1. BaAu2O4 (space group I41/a), at 300 K: r2SCAN a-axis phonon thermal conductivity κ_ph 11 W/(m·K), lattice thermal conductivity κ_l in the b direction 11 W/(m·K), lattice thermal conductivity along the c axis 13 W/(m·K)
2. palladium diarsenide (space group C2/c, monoclinic), absolute temperature 600 K: r2SCAN a-axis phonon thermal conductivity κ_ph 7.2 W/(m·K), lattice thermal conductivity κ_l in the b direction 11 W/(m·K), lattice thermal conductivity along the c axis 13 W/(m·K)
3. Tl6TeO6 (space group R-3, rhombohedral), absolute temperature 300 K: r2SCAN phonon thermal conductivity 0.58 W/(m·K), κ_L (isotopically pure) 0.58 W/(m·K), polycrystalline lattice thermal conductivity (100 nm grain size) 0.55 W/(m·K), lattice thermal diffusivity (D_lat) 0.31 mm²/s, isochoric heat capacity per unit volume 1.87 MJ/(m³ K), heat-capacity-weighted phonon–phonon linewidth in per cent of frequency 6.7
4. FeSbS (space group P21/c, monoclinic), absolute temperature 600 K: r2SCAN a-axis phonon thermal conductivity κ_ph 8.2 W/(m·K), lattice thermal conductivity κ_l in the b direction 7.2 W/(m·K), lattice thermal conductivity along the c axis 8.3 W/(m·K)
5. CaFe2O4-type strontium yttrium oxide, absolute temperature 600 K: r2SCAN phonon thermal conductivity 2.3 W/(m·K), κ_L (isotopically pure) 2.3 W/(m·K), polycrystalline lattice thermal conductivity (100 nm grain size) 2.1 W/(m·K), lattice thermal diffusivity (D_lat) 0.87 mm²/s, isochoric heat capacity per unit volume 2.70 MJ/(m³ K), heat-capacity-weighted phonon–phonon linewidth in per cent of frequency 5.6
6. Ca2MgBiN (space group P4/mmm, tetragonal), absolute temperature 300 K: r2SCAN (remark: metallic, and in good metals electrons carry most of the heat; the lattice part leaves out scattering by electrons, so may be too high) a-axis phonon thermal conductivity κ_ph 4.8 W/(m·K), lattice thermal conductivity κ_l in the b direction 4.8 W/(m·K), lattice thermal conductivity along the c axis 5.7 W/(m·K)
7. Cs2BeCrS4 (space group Fddd, orthorhombic), absolute temperature 300 K: r2SCAN+rVV10 phonon thermal conductivity 1.3 W/(m·K), κ_L (isotopically pure) 1.3 W/(m·K), polycrystalline lattice thermal conductivity (100 nm grain size) 1.1 W/(m·K), lattice thermal diffusivity (D_lat) 0.99 mm²/s, isochoric heat capacity per unit volume 1.30 MJ/(m³ K), heat-capacity-weighted phonon–phonon linewidth in per cent of frequency 3.4
8. LaCrSeO6 (space group P-31c, trigonal), absolute temperature 300 K: r2SCAN+U a-axis phonon thermal conductivity κ_ph 7.9 W/(m·K), lattice thermal conductivity κ_l in the b direction 7.9 W/(m·K), lattice thermal conductivity along the c axis 5.4 W/(m·K)